Q: What does r²SCAN give for (100) cleavage with He occupying interstitial sites on the fracture plane in cubic Cu (copper) (space group Fm3̄m, #225) (3.92 He per nm² or 1 per 4 primitive cells of the plane, neutral cell, cut between atomic planes 1.79 Å apart)?
A: The normal traction T_n at rigid opening δ = 2.2 Å is 3.11 GPa.